Calculated properties

GGA-PBE predicts that CrNbN2 (P3m1, #156) has a density of electronic states g(E) within roughly 0.2 eV on either side of the Fermi level of 0.526 states/eV per atom, an avg. Fermi velocity vF of 3.336 10⁵ m/s, a spin polarization near EF of -5.45 % and a largest on-site spin moment of 1.718 μ_B. GGA-PBE gives Ni3PtSi4 (Pm, #6) (+1% biaxial strain in the (001) plane) a density of electronic states g(E) within roughly 0.2 eV on either side of the Fermi level of 0.298 states/eV per atom, an energy relative to the unstrained structure of 2.138 meV atom⁻¹ and a mean in-plane stress σ∥ (positive = tensile) of 2.630 GPa.